{"formula": "cubic ScN(100) on a monoclinic Ga2S3(010) substrate", "xc": "r²SCAN+rVV10", "shortest interatomic distance across the interface [Å]": 1.94}
{"formula": "P63/mcm Zr5Al3C(0001) on Fm-3m Li2O(111)", "xc": "r²SCAN+rVV10", "shortest interatomic distance across the interface [Å]": 2.04, "interface dipole potential step ΔV [eV]": 1.88}
{"formula": "orthorhombic NiFe2O4(100) [spinel (110)] on a tetragonal Pb2ZrTiO6(100) [perovskite (110)] substrate", "xc": "r²SCAN+rVV10", "shortest interatomic distance across the interface [Å]": 1.87}
{"formula": "R32 Ni3S2(10-11) on R3m CsGeI3(11-20)", "xc": "r²SCAN+rVV10", "shortest interatomic distance across the interface [Å]": 2.54, "interface dipole potential step ΔV [eV]": 0.44}
{"formula": "orthorhombic Cu3Ge(001) on a hexagonal WN(10-12) substrate", "xc": "r²SCAN+rVV10", "shortest interatomic distance across the interface [Å]": 2.47, "work function of the film minus that of the substrate [eV]": 0.32}
{"formula": "cubic RuAl(100) on a cubic CaS(100) substrate", "xc": "r²SCAN+rVV10", "shortest interatomic distance across the interface [Å]": 2.43, "interface dipole potential step ΔV [eV]": 1.75}
{"formula": "cubic V3Sb(111) on a rhombohedral RbTmS2(0001) substrate", "xc": "r²SCAN+rVV10", "shortest interatomic distance across the interface [Å]": 3.80, "interface dipole potential step ΔV [eV]": 2.26}
{"formula": "inverse perovskite Ti3InN(110) on an orthorhombic LaYO3(100) substrate", "xc": "r²SCAN+rVV10", "shortest interatomic distance across the interface [Å]": 1.85, "interface dipole potential step ΔV [eV]": 1.34}